## reaction of HF with SiF₂(OH)(OSiH₃) in water to give SiH₃(OH) and SiF₃(OH), undissociated solutes at 1 mol L⁻¹ in pure water, no explicit solvent molecules
ωB97M-V/SMD//B3LYP-D4 results
remark: checked against only a few measurements; the continuum hydrates HF too weakly
Gibbs energy of reaction at 25 °C: -18.7 kJ/mol
electronic energy of reaction: -12.4 kJ/mol

## reaction of HF with Si(SiH₃)(OSiH₃)₃ in water to give SiF(SiH₃)(OSiH₃)₂ and SiH₃(OH), undissociated solutes at 1 mol L⁻¹ in pure water, no explicit solvent molecules
ωB97M-V/C-PCM//B3LYP-D4 results
remark: checked against only a few measurements
Gibbs energy of reaction at 25 °C: -24.5 kJ/mol

## reaction of SiF₂(SiH₃)₂ with S(O)₂(OH)(OOH) in water to give SiF₂(SiH₃)(OSiH₃) and H₂SO₄, undissociated solutes at 1 mol L⁻¹ in pure water, no explicit solvent molecules
LC-ωPBE-D3(BJ)/SMD//B3LYP-D4 results
remark: checked against only a few measurements
Gibbs energy of reaction at 25 °C: -564.6 kJ/mol

## reaction of S(O)₂(OH)(OOH) with GeH₂(SiH₃)₂ in water to give H₂SO₄ and GeH₂(SiH₃)(OSiH₃), undissociated solutes at 1 mol L⁻¹ in pure water, no explicit solvent molecules
LC-ωPBE-D3(BJ)/SMD//B3LYP-D4 results
remark: checked against only a few measurements
Gibbs energy of reaction at 25 °C: -437.4 kJ/mol

## the aqueous reaction S(O)2(OH)(OOH) + SiH2(GeH3)2 → H2SO4 + SiH2(GeH3)(OGeH3), undissociated molecules at 1 mol/L in pure water, no explicit solvent
ωB97M-V/SMD//B3LYP-D4 results
remark: checked against only a few measurements
Gibbs energy of reaction at 25 °C: -440.4 kJ/mol
electronic energy of reaction: -443.3 kJ/mol

## the aqueous reaction CH3COOH + Zn(OH)(OZn(OH)(H2O)2)(H2O)2 → Zn(OH)(OC(O)(CH3))(H2O)2 + Zn(OH)2(H2O)2, undissociated molecules at 1 mol/L in pure water, no explicit solvent
DLPNO-CCSD(T)/CBS//B3LYP-D4 plus ωB97M-V/SMD solvation results
remark: checked against only a few measurements
Gibbs energy of reaction at 25 °C: 6.8 kJ/mol

## reaction of H₂O₂ with GeH(OH)(GeH₃)₂ in water to give H₂O and Ge(OH)₂(GeH₃)₂, undissociated solutes at 1 mol L⁻¹ in pure water, no explicit solvent molecules
PBE0-D3(BJ)/SMD//B3LYP-D4 results
remark: checked against only a few measurements
Gibbs energy of reaction at 25 °C: -369.9 kJ/mol

## formation of Mo(O)₂(OH)(OC(O)(CH₃)) and Mo(O)₂(OH)₂ from Mo(O)₂(OH)(OMo(O)₂(OH)) and CH₃COOH in water, undissociated solutes at 1 mol L⁻¹ in pure water, no explicit solvent molecules
LC-ωPBE-D3(BJ)/SMD//B3LYP-D4 results
remark: checked against only a few measurements
Gibbs energy of reaction at 25 °C: 33.6 kJ/mol

## reaction of H₂O₂ with Si(OH)₂(GeH₃)₂ in water to give H₂O and Si(OH)₂(GeH₃)(OGeH₃), undissociated solutes at 1 mol L⁻¹ in pure water, no explicit solvent molecules
ωB97M-V/C-PCM//B3LYP-D4 results
remark: checked against only a few measurements
Gibbs energy of reaction at 25 °C: -467.3 kJ/mol

## conversion of In(OH)₂(OIn(OH)₂(H₂O))(H₂O) into In(OH)₂(ONH₂)(H₂O) and In(OH)₃(H₂O) by reaction with NH₂OH in water, undissociated solutes at 1 mol L⁻¹ in pure water, no explicit solvent molecules
PBE0-D3(BJ)/SMD//B3LYP-D4 results
remark: checked against only a few measurements
Gibbs energy of reaction at 25 °C: 19.5 kJ/mol

## reaction of HF with Si(OH)₂(NH₂)₂ in water to give NH₃ and SiF(OH)₂(NH₂), undissociated solutes at 1 mol L⁻¹ in pure water, no explicit solvent molecules
LC-ωPBE-D3(BJ)/SMD//B3LYP-D4 results
remark: checked against only a few measurements; the continuum hydrates HF too weakly
Gibbs energy of reaction at 25 °C: -82.2 kJ/mol

## conversion of Y(OH)₂(OSi(OH)₃)(H₂O) into Si(OH)₄ and YCl(OH)₂(H₂O) by reaction with HCl in water, undissociated solutes at 1 mol L⁻¹ in pure water, no explicit solvent molecules
r2SCAN-D4/SMD//B3LYP-D4 results
remark: checked against only a few measurements
Gibbs energy of reaction at 25 °C: -59.0 kJ/mol

## reaction of Si(OH)₂(CH₃)₂ with HF in water to give SiF(OH)(CH₃)₂ and H₂O, undissociated solutes at 1 mol L⁻¹ in pure water, no explicit solvent molecules
ωB97M-V/C-PCM//B3LYP-D4 results
remark: checked against only a few measurements
Gibbs energy of reaction at 25 °C: -40.1 kJ/mol

## the aqueous reaction SiH2(NH2)(NHSiH3) + H3PO4 → P(O)(OH)2(OSiH2NH2) + SiH3(NH2), undissociated molecules at 1 mol/L in pure water, no explicit solvent
r2SCAN-D4/SMD//B3LYP-D4 results
remark: checked against only a few measurements
Gibbs energy of reaction at 25 °C: -46.4 kJ/mol

## formation of P(O)(OH)₂(OGe(OH)₃) and HCl from H₃PO₄ and GeCl(OH)₃ in water, undissociated solutes at 1 mol L⁻¹ in pure water, no explicit solvent molecules
ωB97M-V/C-PCM//B3LYP-D4 results
remark: checked against only a few measurements
Gibbs energy of reaction at 25 °C: 29.5 kJ/mol

## aqueous reaction NH3 + Al(OH)2(NHAl(OH)2(H2O))(H2O) → Al(OH)2(NH2)(H2O) + Al(OH)2(NH2)(H2O), undissociated solutes at 1 mol L⁻¹ in pure water, no explicit solvent molecules
PBE0-D3(BJ)/SMD//B3LYP-D4 results
remark: checked against only a few measurements
Gibbs energy of reaction at 25 °C: -56.4 kJ/mol

## reaction of H₂O with Ge(GeH₃)₃(SiH₂OH) in water to give SiH₂(OH)₂ and GeH(GeH₃)₃, undissociated solutes at 1 mol L⁻¹ in pure water, no explicit solvent molecules
DLPNO-CCSD(T)/CBS//B3LYP-D4 plus ωB97M-V/SMD solvation results
remark: checked against only a few measurements
Gibbs energy of reaction at 25 °C: -84.1 kJ/mol

## conversion of Zn(OH)(OZn(OH)(H₂O)₂)(H₂O)₂ into Zn(OH)(ONH₂)(H₂O)₂ and Zn(OH)₂(H₂O)₂ by reaction with NH₂OH in water, undissociated solutes at 1 mol L⁻¹ in pure water, no explicit solvent molecules
DLPNO-CCSD(T)/CBS//B3LYP-D4 plus ωB97M-V/SMD solvation results
remark: checked against only a few measurements
Gibbs energy of reaction at 25 °C: 43.3 kJ/mol

## conversion of Al(OH)₂(NHAl(OH)₂(H₂O))(H₂O) into Al(OH)₂(ONH₂)(H₂O) and Al(OH)₂(NH₂)(H₂O) by reaction with NH₂OH in water, undissociated solutes at 1 mol L⁻¹ in pure water, no explicit solvent molecules
ωB97M-V/SMD//B3LYP-D4 results
remark: checked against only a few measurements
Gibbs energy of reaction at 25 °C: -58.2 kJ/mol
electronic energy of reaction: -56.1 kJ/mol

## reaction of CH₃C(O)OOH with GeF(OH)₂(SiH₃) in water to give CH₃COOH and GeF(OH)₂(OSiH₃), undissociated solutes at 1 mol L⁻¹ in pure water, no explicit solvent molecules
ωB97M-V/C-PCM//B3LYP-D4 results
remark: checked against only a few measurements
Gibbs energy of reaction at 25 °C: -434.8 kJ/mol

## transformation of Sn(OH)₃(OSi(OH)₃) into Sn(OH)₃(OOH) and Si(OH)₄ by reaction with H₂O₂ under aqueous conditions, undissociated solutes at 1 mol L⁻¹ in pure water, no explicit solvent molecules
DLPNO-CCSD(T)/CBS//B3LYP-D4 plus ωB97M-V/SMD solvation results
remark: checked against only a few measurements
Gibbs energy of reaction at 25 °C: 15.1 kJ/mol

## reaction of HBr with In(OH)₂(PH₂)(H₂O) in water to give PH₃ and InBr(OH)₂(H₂O), undissociated solutes at 1 mol L⁻¹ in pure water, no explicit solvent molecules
LC-ωPBE-D3(BJ)/SMD//B3LYP-D4 results
remark: checked against only a few measurements
Gibbs energy of reaction at 25 °C: -80.6 kJ/mol

## reaction of HF with Si(SiH₃)₃(OSiH₃) in water to give SiF(SiH₃)₂(OSiH₃) and SiH₄, undissociated solutes at 1 mol L⁻¹ in pure water, no explicit solvent molecules
LC-ωPBE-D3(BJ)/SMD//B3LYP-D4 results
remark: checked against only a few measurements; the continuum hydrates HF too weakly
Gibbs energy of reaction at 25 °C: -114.4 kJ/mol

## the aqueous reaction CH3C(O)OOH + GeH4 → CH3COOH + GeH3(OH), undissociated molecules at 1 mol/L in pure water, no explicit solvent
r2SCAN-D4/SMD//B3LYP-D4 results
remark: checked against only a few measurements
Gibbs energy of reaction at 25 °C: -344.9 kJ/mol

## aqueous reaction H2O + H6O10Si6 (SMILES O[Si]12O[SiH]3O[SiH]4O[SiH](O3)O[SiH](O[SiH](O4)O1)O2) → H8O11Si6 (SMILES O[SiH]1O[SiH]2O[SiH](O1)O[SiH]1O[SiH](O2)O[Si](O)(O)O1), undissociated solutes at 1 mol L⁻¹ in pure water, no explicit solvent molecules
r2SCAN-D4/SMD//B3LYP-D4 results
remark: checked against only a few measurements
Gibbs energy of reaction at 25 °C: 8.2 kJ/mol

## the aqueous reaction H2O2 + SiH(GeH3)(SiH3)2 → H2O + SiH(SiH3)2(OGeH3), undissociated molecules at 1 mol/L in pure water, no explicit solvent
LC-ωPBE-D3(BJ)/SMD//B3LYP-D4 results
remark: checked against only a few measurements
Gibbs energy of reaction at 25 °C: -397.6 kJ/mol

## reaction of H₂O with GeH₂(OH)(GeH₃) in water to give H₂ and GeH(OH)₂(GeH₃), undissociated solutes at 1 mol L⁻¹ in pure water, no explicit solvent molecules
r2SCAN-D4/SMD//B3LYP-D4 results
remark: checked against only a few measurements
Gibbs energy of reaction at 25 °C: -26.6 kJ/mol

## reaction of H₂O₂ with Si(OH)₃(AsH₂) in water to give H₂O and Si(OH)₃(OAsH₂), undissociated solutes at 1 mol L⁻¹ in pure water, no explicit solvent molecules
ωB97M-V/SMD//B3LYP-D4 results
remark: checked against only a few measurements
Gibbs energy of reaction at 25 °C: -398.2 kJ/mol
electronic energy of reaction: -413.4 kJ/mol

## aqueous-phase reaction NH₂OH + Si(CH₃)₃(OSi(OH)₃) → Si(CH₃)₃(ONH₂) + Si(OH)₄, undissociated solutes at 1 mol L⁻¹ in pure water, no explicit solvent molecules
r2SCAN-D4/SMD//B3LYP-D4 results
remark: checked against only a few measurements
Gibbs energy of reaction at 25 °C: 14.6 kJ/mol

## reaction of H₂O₂ with GeH₂F(GeH₃) in water to give H₂O and GeH₂F(OGeH₃), undissociated solutes at 1 mol L⁻¹ in pure water, no explicit solvent molecules
DLPNO-CCSD(T)/CBS//B3LYP-D4 plus ωB97M-V/SMD solvation results
remark: checked against only a few measurements
Gibbs energy of reaction at 25 °C: -374.8 kJ/mol

## reaction of H₂O₂ with Ge(OH)(GeH₃)₃ in water to give H₂O and Ge(OOH)(GeH₃)₃, undissociated solutes at 1 mol L⁻¹ in pure water, no explicit solvent molecules
DLPNO-CCSD(T)/CBS//B3LYP-D4 plus ωB97M-V/SMD solvation results
remark: checked against only a few measurements
Gibbs energy of reaction at 25 °C: -0.5 kJ/mol

## reaction of HCl with Ge(OH)₃(OGeH₃) in water to give GeH₃(OH) and GeCl(OH)₃, undissociated solutes at 1 mol L⁻¹ in pure water, no explicit solvent molecules
r2SCAN-D4/SMD//B3LYP-D4 results
remark: checked against only a few measurements
Gibbs energy of reaction at 25 °C: -29.8 kJ/mol